formula  space group  method  result
RbKGe₂Cl₆  Pc, monoclinic  HSE06  calculated minimum direct energy gap 3.47 eV
Pb₂PtI₆  C2/m, monoclinic  HSE06  calculated minimum direct energy gap 2.51 eV
RbMnCrSe2  I-4m2  r²SCAN  calculated minimum direct energy gap 0.62 eV
TlCl₂  I4₁/a, tetragonal  HSE06  calculated minimum direct energy gap 3.09 eV
BaSn(BO₃)₂  R3̄, rhombohedral  r2SCANh  calculated minimum direct energy gap 5.84 eV; calculated band gap with SOC 5.59 eV; mass per unit volume 4.84 g/cc; E_compound − E_competing phases -24 meV/atom
Rb₂GeBr₆  Fm3̄m, cubic  PBE  calculated minimum direct energy gap 0.78 eV
K₃SbO₄  P2/c, monoclinic  HSE06  calculated minimum direct energy gap 3.82 eV; mass per unit volume 3.85 g/cc; E_compound − E_competing phases 52 meV/atom
NaSrAs  P-62m  HSEsol  calculated minimum direct energy gap 1.57 eV; mass per unit volume 3.89 g/cc; E_compound − E_competing phases -73 meV/atom
NaLiS  P4/nmm, tetragonal  HSE06  calculated minimum direct energy gap 4.20 eV; mass per unit volume 1.97 g/cc; E_compound − E_competing phases -8 meV/atom
Li₂BeGeO₄  Pc, monoclinic  PBE  calculated minimum direct energy gap 4.53 eV
tetragonal LiYO₂  -  r2SCAN+U  calculated minimum direct energy gap 5.03 eV
CaSnF₄  P4/nmm, tetragonal  HSE06+D3  calculated minimum direct energy gap 4.52 eV; mass per unit volume 4.48 g/cc; E_compound − E_competing phases 107 meV/atom
LaIrH₆  Pa3̄, cubic  HSE06  calculated minimum direct energy gap 3.54 eV; calculated band gap with SOC 3.32 eV
LuHfSbO6  P321  r2SCANh  calculated minimum direct energy gap 5.31 eV; mass per unit volume 8.35 g/cc
K₂MgSbI  P6₃/mmc, hexagonal  HSE06  calculated minimum direct energy gap 2.03 eV
Li2SiO3  Cmc21  HSE06  calculated minimum direct energy gap 7.50 eV